Simulation summary

When Bi<sub>2</sub>Li<sub>4</sub>O<sub>5</sub> (P-1, triclinic) is calculated with r²SCAN, the cell volume per atom is 13 A^3/atom.